Calculated properties

We ran DFT (PBEsol) on I substituting for Se in rock-salt PbSe (Fm-3m) (1 in 16) (remark: doubtful) and found that its substitution energy is 0.01 eV.
We ran DFT (PBEsol) on Sb substituting for Pb (site 1 of 3) in PbGe (P3m1) (1 in 12) and found that its substitution energy is 0.36 eV.